Calculated properties

wurtzite AlN containing 16.7 at.% boron relative to total cations ((0001) film at +3% biaxial strain, one quasi-random Al40B8N48 cell, uniform polarization reversal through the layered hexagonal structure) was studied in LDA (remark: the same calculation in r2SCAN+rVV10 missed its lab check; real films switch at far lower fields), where its intrinsic coercive field for forward switching, from the steepest slope of the energy path equals 28.3 MV/cm and its intrinsic coercive field from max. dE/dP along the path, backward switching equals 26.8 MV/cm.